When the Ba impurity in Al18Ga18N36 is calculated with HSE06 momentum matrix elements and transition energies, the rate coefficient for radiative electron capture is 0.198 10⁻¹³ cm³/s.

When the Ba–O center in Al1Ga34In1N36 is calculated with HSE06 momentum matrix elements and transition energies, the rate coefficient for radiative electron capture is 1.41 10⁻¹³ cm³/s.